Computed values

YCu2Sn2 (P4/nmm), (102) surface, ending in Cu over Y by r²SCAN => half the trace of the surface stress tensor (tensile positive) 1.0 N/m
monoclinic ordered Ba₀.₅Sr₀.₅O₂ (#12), (100) face, 2 O termination above BaSr by r²SCAN => half the trace of the surface stress tensor (tensile positive) 1.3 N/m
B2 NiSi (#221), (111) face, half a layer of Ni termination above Si by r²SCAN => half the trace of the surface stress tensor (tensile positive) 4.0 N/m
trigonal PtB (#164), (0001) face, Pt termination above B by r²SCAN => half the trace of the surface stress tensor (tensile positive) -4.3 N/m
hexagonal ZrPt₃Al₂ (#194), (101̄0) face, half a layer of ZrPt termination above PtAl by r²SCAN => half the trace of the surface stress tensor (tensile positive) 1.1 N/m
NdCuIn (P-62m), (10-10) surface, ending in half a plane of NdCuIn over In by r²SCAN => half the trace of the surface stress tensor (tensile positive) 0.9 N/m
MnAlTeO6 (C2/c), (010) surface, ending in Al over 2 O and TeO2 by r2SCAN+U => half the trace of the surface stress tensor (tensile positive) -0.5 N/m
cubic AsTe (#225), (111) face, half a layer of Te termination above As by r2SCAN+rVV10 => half the trace of the surface stress tensor (tensile positive) 0.7 N/m